At the HSE level, a pair made of a Ga vacancy and an As-on-N substitution in wurtzite GaN (P63mc) (charge -2, spin 1/2, about Cs symmetry, nucleus: Ga with 4 N at 1.94 to 1.95 Å, 5.41 Å from the atom with the most spin, mean of 2 alike) (remark: the isotropic part lacks core polarization) shows a smallest-magnitude principal value of the ⁶⁹Ga hyperfine tensor of 11.6 MHz, an intermediate-magnitude principal value of the ⁶⁹Ga hyperfine tensor of 11.8 MHz and a gallium-69 hyperfine parameter along the principal axis of strongest coupling of 16.0 MHz.